First-principles data

clean Ru(0001), one impact of a neutral 75 eV Ar atom, θ<sub>i</sub> = 0°, aim point 0.1 Å off the centre of the largest gap between the top atoms, impact parameters 1.46 Å and 1.58 Å to two Ru atoms at the top, T = 0 K, at the instant of maximum force on the projectile
functional: RPBE on r2SCAN geometries
remark: not checked against measurements; one trajectory, not a mean
relative potential energy (reference: substrate at rest, projectile far from the surface): 46.54 eV